Crystal	Symmetry	System	Functional	Remark	Result
SiO₂ (amorphous, 4.1 surface OH per nm²)	-	O atom (in C3H6O; bonded to C, and to Si of the surface; accepting an H bond from O) of reacted acetone (inserted into a surface Si-O bond), surface coverage 0.69 nm⁻²	r2SCAN on r2SCAN+rVV10 geometries	one small patch, and a learned potential made the glass; the surface is metastable, as it has a lower form; other products may be lower	Bader charge of O (ground state) -1.40 e; Bader charge of O (with the core hole, counting its charge) -0.80 e; adsorbate's gain of Bader electrons with the core hole (which overstates the charge transfer) 0.27
monoclinic HfO₂(1̄11) fluorinated to 18.3 F atoms/nm²	-	surface O atom (bonded to 2 Hf; 3.5 Å below the adsorbate-free surface's top heavy atom) beside reacted InMe3 (split into C2H6In (on F) and CH3 (on Hf)), surface coverage 0.76 nm⁻²	r2SCAN on r2SCAN+rVV10 geometries	the surface is metastable, as it has a lower form; other products may be lower	Bader charge of O (ground state) -1.19 e; Bader charge of O (with the core hole, counting its charge) -0.72 e
Si(100)(2×1) with 0.5 ML OH and 0.5 ML H paired on each dimer, with OH confined to one side of the row	-	surface O atom (bonded to H and Si, and to Al of the adsorbate; donating an H bond to O; level with the adsorbate-free surface's top heavy atom) beside intact adsorbed AlHMe2, surface coverage 0.85 nm⁻²	r2SCAN on r2SCAN+rVV10 geometries	-	Bader charge of O (ground state) -1.56 e; Bader charge of O (with the core hole, counting its charge) -1.13 e
InGaZnO4	P2/m	Mg on Zn's site, Ga and Zn ordered in rows, charge 0	r2SCAN	-	Bader charge of O (mean over 4 atoms 2.0 Å from the defect's centre) -1.37 e; Bader charge of O (one atom 2.2 Å from the defect's centre) -1.34 e; Bader charge of Ga (mean over 2 atoms 3.1 Å from the defect's centre) 1.92 e; Bader charge of Zn (one atom 3.2 Å from the defect's centre) 1.33 e; Bader charge of Zn (mean over 2 atoms 3.3 Å from the defect's centre) 1.33 e; Bader charge of Ga (mean over 4 atoms 3.3 Å from the defect's centre) 1.92 e
α-aluminum oxide	R3̄c, rhombohedral	Oᵢ–C_Al center, charge -1, atom: O with 1 C at 1.17 Å, part of the defect	r2SCAN	-	Bader charge of O (ground state) -1.13 e; change in the Bader charge of O (from the perfect crystal) 0.54 e
amorphous HfO₂ film with TiN(001) top and bottom electrodes and 5.2 × 10¹⁴ cm⁻² of extra oxygen	-	O atom (bonded to 3 Hf at 2.03 to 2.16 Å; 2.2 Å from the defect's centre; 4.1 Å into the amorphous HfO2 from the electrode's outer plane) at an O vacancy (4.2 Å into the amorphous HfO2 from the electrode's outer plane) in a stack	r2SCAN	one small model of the interface; the stack has a lower, rebuilt form; includes a wider rearrangement of the stack	Bader charge of O (ground state) -1.35 e; gain of electrons on the atom with a core hole (in the bands within about 1 eV of the Fermi level) 0.00
HfZrO₄ (HZO)	Pc, monoclinic	La_Hf, polar orthorhombic phase, alternating Hf/Zr (001) layers, charge state -1	r2SCAN	-	Bader charge of O (one atom 2.2 Å from the defect's centre) -1.31 e; Bader charge of O (one atom 2.3 Å from the defect's centre) -1.33 e; Bader charge of O (mean over 4 atoms 2.4 Å from the defect's centre) -1.33 e; Bader charge of O (one atom 2.5 Å from the defect's centre) -1.33 e; Bader charge of O (one atom 3.0 Å from the defect's centre) -1.34 e; Bader charge of O (one atom 3.5 Å from the defect's centre) -1.32 e
hydroxylated anatase TiO2(001), with 4.7 terminal OH per nm²	-	surface O atom (bonded to H and 2 Ti, and to Ti of the adsorbate; 1.2 Å below the adsorbate-free surface's top heavy atom) beside the adsorbed product of the step O-Ti(OiPr)3* + H2O → O-Ti(OH)(OiPr)2* + iPrOH (earlier: Ti(OiPr)4 binds at O-H and loses OiPr as iPrOH), coverage 0.78 per nm²	r2SCAN on r2SCAN+rVV10 geometries	the real surface's full reconstruction is left out; the product may have lower forms	Bader charge of O (ground state) -1.33 e; Bader charge of O (with the core hole, counting its charge) -0.87 e
Ru₂Al₃	I4/mmm, tetragonal	oxygen trapped by the aluminum vacancy, the lowest of the inequivalent Al sites, O next to 4 Al and 1 Ru, one Ru atom moved from its own site to a site of Al	r2SCAN	-	Bader charge of O -1.76 e; Bader volume of O 11.9 Å³
monoclinic ZrO2	P21/c	interstitial F, charge -1, atom: O with 3 Zr at 2.07 to 2.14 Å, 1 F at 2.28 Å and 2 O at 2.48 to 2.65 Å, 2.3 Å from the defect	r2SCAN	-	Bader charge of O (ground state) -1.27 e; change in the Bader charge of O (from the perfect crystal) 0.03 e
Ru(0001), with a quarter layer of O in hcp hollows (2×2)	-	O atom (bonded to H and C; donating an H bond to O) of intact adsorbed CF3COOH, coverage 0.99 per nm²	r2SCAN on r2SCAN+rVV10 geometries	-	Bader charge of O (ground state) -1.20 e; Bader charge of O (with the core hole, counting its charge) -0.73 e; adsorbate's gain of Bader electrons with the core hole (which overstates the charge transfer) 0.59
bare wurtzite ZnO(101̄0) surface	-	O atom (in MoO2; bonded to Mo, and to Zn of the surface; one of 2 alike) of the adsorbed product of the step MoO2Cl* → MoO2* + Cl* (earlier: MoO2Cl2 dissociates at its bond to Cl), surface coverage 0.75 nm⁻²	r2SCAN on r2SCAN+rVV10 geometries	the product may have lower forms	Bader charge of O (ground state) -0.99 e; Bader charge of O (with the core hole, counting its charge) -0.65 e; adsorbate's gain of Bader electrons with the core hole (which overstates the charge transfer) 0.50
rhombohedral perovskite LAO	-	V_O–V_La center, defect charge of -1	r2SCAN	-	Bader charge of O (mean over 2 atoms 3.5 Å from the defect's centre) -1.55 e; Bader charge of O (mean over 2 atoms 3.6 Å from the defect's centre) -1.55 e; Bader charge of La (one atom 4.2 Å from the defect's centre) 2.14 e; Bader charge of Al (one atom 4.3 Å from the defect's centre) 2.52 e; Bader charge of La (one atom 6.6 Å from the defect's centre) 2.14 e